Computed values

At the PBE0-D3(BJ)//ωB97X-D3(BJ) level, the dissociative attachment of a free electron to IrOCl4 (gas phase, products IrCl4⁻ and O) (remark: not checked against measurements) shows a minimum energy thermochemically required for the reaction at 0 K of -1.49 eV.

At the harmonic transition-state theory on r2SCAN+rVV10//rev-vdW-DF2 level, the dissociation of adsorbed NH3 into adsorbed NH2 and H on F-precovered Ir(111) (7.8 F atoms per nm²) (1.03 nm² of surface per periodic cell) (remark: the same calculation in rev-vdW-DF2 missed its lab check on clean surfaces' barriers) shows a decadic logarithm of the forward rate coefficient in s⁻¹ at 200 °C of -8.6, a decadic logarithm of the forward rate coefficient in s⁻¹ at 300 °C of -4.8, a decadic logarithm of the forward rate coefficient in s⁻¹ at 400 °C of -2.0 and a 300 °C reverse rate constant per site at unit coverages, log10(k/s⁻¹) of 5.1.

According to HSE06 on r2SCAN geometries, an O atom (bonded to 1 In, 1 Ga and 2 Zn; 3.81 Å from the defect) at interstitial H (charge +1; as a hydroxyl; nearest metals Ga at 2.5 Å, Zn at 2.5 Å, Zn at 2.7 Å, Ga at 2.8 Å and Ga at 3.0 Å) in amorphous form of InGaZnO4 (remark: such values missed their lab check; a learned potential made the glass; includes a lasting rearrangement of the glass) has a ¹⁷O quadrupolar coupling constant C_Q of 2.97 MHz.

At the transition-state theory on r2SCAN+rVV10 level, the reaction O-[C3H9Si]* + Hf(NMe2)4 → O-Hf(NMe2)3* + [C3H9Si]NMe2 (Hf(NMe2)4 = tetrakis(dimethylamido)hafnium) at a full inhibitor layer of (dimethylamino)trimethylsilane (bound by SiMe3(NMe2) + H* → SiC3H9* + C2H7N; 2.5 per nm²), less one molecule per cell, on model ruthenium native oxide, disordered RuO2 on Ru(0001), OH density 3.8 per nm² (1.57 nm² surface unit cell, gas-phase pressure of 10 Pa) (remark: not checked against measurements; from a constrained structure, not a true saddle; one patch of a glass that a learned potential made; other bonds change too; the top may be a constrained point on the way into the layer; with estimated vibrations) shows a base-10 logarithm of the Arrhenius A factor for reaction from the adsorbed precursor state in s⁻¹ at 250 °C of 10.0 and a log10 of the forward rate constant from the adsorbed state (s⁻¹) at 250 °C of -14.3.